Calculations on BaPt$_{4}$As$_{6}$ (barium platinum arsenide) (space group No. 15) with DFT-r2SCAN yield a shear modulus of 62 GPa and an E of 159 GPa.
Calculations on Ba$_{3}$TaO$_{6}$ (barium tantalum oxide) (space group No. 12) with DFT-r2SCAN yield a formation enthalpy of -2.9 eV per atom.
Calculations on tetragonal perovskite PbTiO$_{3}$ with DFT-HSE06 yield a computed lowest direct bandgap of 3.56 eV.
With DFT-r2SCAN, we obtain for Sr2ZnAl (space group Amm2) a formation enthalpy of -0.2 eV per atom.